Simulation summary

DFT-r2SCAN run on KTl7U2O10 (No. 6) finished: formation energy from the elements = -1.9 eV per atom
DFT-HSE06 run on Ba12Sr4Ca7GeMo8O48 (No. 8) finished: formation energy from the elements = -2.6 eV per atom
DFT-r2SCAN run on MnFe3N4 (No. 215) finished: formation energy from the elements = -0.2 eV per atom
DFT-r2SCAN run on KSr3SbO6 (No. 15) finished: formation energy from the elements = -2.5 eV per atom